At the LDA level, V_{Ti}× in Ti3Cu2O (P4132, No. 213) (24-atom supercell, referenced to the pure elements) (remark: doubtful: it includes the strain energy of another functional's geometry) shows a formation energy E_f of 2.26 eV.
At the PET-OMAD-S (machine-learned potential) level, a (11-20)-oriented surface of Zr2AlN (R-3m, No. 166) (6.4 Å thick) shows an E_surf of 1.98 J m⁻².
According to PBEsol+DMFT, a (10-11) film of Ti3In2 (about 8 Å thick ({411} on the underlying cubic axes), with Tl for the outermost In) has a maximum PM-phase persistent d-shell moment of 0.627 μB, a largest instantaneous d-shell moment m_inst of 1.765 μB and a ratio of the quasiparticle effective mass to the band mass of 1.467.
At the r²SCAN level, a (110)-oriented surface of ordered Ba0.5Ca1.5Ge (Pmc21, No. 26) (13.0 Å thick) shows an E_surf of 0.66 J m⁻².
At the r²SCAN level, a (001)-oriented surface of ZrBi (P4/nmm, No. 129) (6.3 Å thick) shows a mean distance to the closest neighbouring atom of 3.044 angstrom, a vertical distance between the film's topmost and bottommost nuclei of 4.178 angstrom and a minimum nearest-neighbour distance of 3.044 angstrom.
According to PBEsol, Ni_{Sc}× (next to 12 Ni and 4 Sc) in Sc3Ni8In (R3m, No. 160) (36 atoms per supercell) (remark: doubtful: it relaxed to a cell whose proportions differ from the given one's by over 8%) has an electronic DOS in a window of about ±0.4 eV centered on the Fermi energy of 0.854 states/eV per atom.
According to r2SCAN+D3(BJ), NbW2S3TeSe2 (Cm, No. 8) has a formation energy per atom of -0.82 eV/atom.
According to r²SCAN, La3Pd2CuAl3 (P-62m, No. 189) has an electronic DOS in a window of about ±0.2 eV centered on the Fermi energy of 0.539 states/eV per atom.
According to PBEsol, CrAsSe (P213) has a maximum local spin moment of 2.858 μB, a Voigt-Reuss-Hill Poisson ratio ν_VRH of 0.258, a longitudinal sound speed in the polycrystalline material of 5.318 km s⁻¹, a S-wave velocity of the polycrystalline material of 3.038 km s⁻¹ and a Debye temperature derived from elastic moduli of 381.8 K.
At the PET-OMAD-S (machine-learned potential) level, Ge_{Ga} in Pt4GaSi (P4/mmm, No. 123) (1/4 substitution) shows a substitutional energy of 0.32 eV.
At the r²SCAN level, CsKMgSnS4 (I222, No. 23) shows a ρ of 3.292 g cm⁻³, a mean distance to the closest neighbouring atom of 2.659 angstrom, a lattice parameter a of 6.686 angstrom, a cell length b of 8.139 angstrom, a lattice constant c of 8.218 angstrom and an average bond length from Cs to its 10 closest atoms of 3.479 angstrom.
At the PBEsol level, Hf substituting for Ta (site 1 of 2) in Ta4InC2P (P-6m2) (1 in 16) shows a substitutional energy of -0.80 eV.
According to optB88-vdW, Br_{S} (site 4 of 4) in TaPt3S4Se4 (P3m1, No. 156) (1/12 substitution) (remark: doubtful: it includes the strain energy of another functional's geometry) has a substitutional energy of -0.05 eV.
At the LDA level, RbICl6 (R-3m) shows a harmonic mean of the directional hole effective masses of 0.319 m_e.
According to HSE06, RbTlIn2I2Cl2 (P2/m, No. 10) (remark: doubtful: the cell and its end members may not have kept one structure) has an alloy formation enthalpy from the P2/m parent compounds RbTlIn2I4 and RbTlIn2Cl4 of 50.21 meV per atom.
According to r2SCAN+SOC, Ta_{Ge} (7-fold site) in Pt3Ge2 (Cmcm, No. 63) (1/12 substitution) has an electronic DOS in a window of about ±0.4 eV centered on the Fermi energy of 0.367 states/eV per atom.
According to WC, Ga_{Ni}× in SrMgNiGa (R3m, No. 160) (32 atoms per supercell) has an electronic DOS in a window of about ±0.4 eV centered on the Fermi energy of 0.640 states/eV per atom.
At the vdW-DF-cx level, Pd2AuSn4 (R-3m, No. 166) shows an electronic DOS in a window of about ±0.2 eV centered on the Fermi energy of 0.348 states/eV per atom.
According to PBEsol, Ba3Al2Ge4 (C2/m, No. 12) has a lattice parameter a of 12.92 angstrom, a cell length b of 4.327 angstrom, a lattice constant c of 8.996 angstrom, a ρ of 5.293 g cm⁻³, a mean distance to the closest neighbouring atom of 2.811 angstrom and a ∠(a, c) of the conventional cell of 109.3 degrees.
According to HSE06, B3AlNP3 (Amm2, No. 38) has a formation energy per atom of -0.49 eV/atom.
According to r²SCAN, CaAg2Sn2 (Fmmm, No. 69) has an electronic DOS in a window of about ±0.4 eV centered on the Fermi energy of 0.350 states/eV per atom.
At the r²SCAN level, a (010) film of La5RuSn2 (about 12 Å thick (on the ordered crystal's own axes), with Y for the outermost La) shows a calculated bandgap of 0.00 eV.
According to HSEsol, a sheet of ZrP2O6F2 (P-3m1) (2 layers) has a calculated smallest direct gap of 6.046 eV.
At the PBEsol level, MgZrSb2 (P-3m1, No. 164) (remark: without LO-TO splitting) shows a highest Γ-point phonon frequency of 245 cm-1.
According to r2SCAN+SOC, a (010)-oriented surface of Ta3Pd (Cmmm, No. 65) (11.0 Å thick) has an electronic DOS in a window of about ±0.2 eV centered on the Fermi energy of 0.951 states/eV per atom.
According to r²SCAN, NaCu4S4 (P-3m1, No. 164) has an electronic DOS in a window of about ±0.4 eV centered on the Fermi energy of 0.269 states/eV per atom.
According to HSE06, the (11-20) surface of LiCrSe2 (R-3m) (14.6 Å film) has a maximum local spin moment of 3.205 μB.
At the HSE06 level, a (100)-oriented surface of AgCuAl2Se4 (I-42m, No. 121) (8.4 Å thick) shows a valence band maximum below the vacuum level of 6.16 eV.
According to PBEsol, a (110)-oriented surface of TaRuCoZn (F-43m, No. 216) (12.7 Å thick) has an E_surf of 2.67 J m⁻².
At the AM05 level, V_{Se}× (site 3 of 3) in Na2Nb2Se3S (P3m1, No. 156) (32-atom supercell, referenced to the pure elements) (remark: doubtful: it includes the strain energy of another functional's geometry) shows a formation energy E_f of 4.02 eV.
According to LDA, BaSe2 (C2/c) has a calculated bandgap of 0.48 eV.
According to r²SCAN, WCoGe (Pnma, No. 62) has an average volume per atom of 13.2 Å³/atom.